Calculated properties

Calculations on a single W adatom on one layer of pseudomorphic Ag on W(110) with transition-state theory on r²SCAN+rVV10 (remark: not checked against measurements; the clean slab's structure differs between functionals; the added element's arrangement is assumed; the prefactor is assumed, and may be tenfold off) yield a per-path rate constant for adatom exchange with a surface atom at 25 °C of 2.4 s⁻¹, a per-path rate constant for adatom exchange with a surface atom at 100 °C of 570 s⁻¹, a per-path rate constant for adatom exchange with a surface atom at 250 °C of 290000 s⁻¹ and a per-path rate constant for adatom exchange with a surface atom at 400 °C of 9.4e+06 s⁻¹. With transition-state theory on r²SCAN+rVV10, we obtain for a single Cu adatom on Cu(110) under 1.5% biaxial compressive strain (remark: not checked against measurements; the prefactor is assumed, and may be tenfold off) a per-path rate constant for adatom exchange with a surface atom at 25 °C of 6.5e+06 s⁻¹, a per-path rate constant for adatom exchange with a surface atom at 100 °C of 8.7e+07 s⁻¹, a per-path rate constant for adatom exchange with a surface atom at 250 °C of 1.7e+09 s⁻¹ and a per-path rate constant for adatom exchange with a surface atom at 400 °C of 8.5e+09 s⁻¹. Calculations on a lone Rh ad-atom on Ta(100) with transition-state theory on PBEsol with r²SCAN+rVV10's prefactor (remark: the same calculation in r2SCAN+rVV10 missed its lab check on barriers; the prefactor is assumed, and may be tenfold off) yield a per-path rate constant for adatom exchange with a surface atom at 25 °C of 6e-24 s⁻¹, a per-path rate constant for adatom exchange with a surface atom at 100 °C of 8.8e-17 s⁻¹, a per-path rate constant for adatom exchange with a surface atom at 250 °C of 1.3e-08 s⁻¹ and a per-path rate constant for adatom exchange with a surface atom at 400 °C of 0.00044 s⁻¹.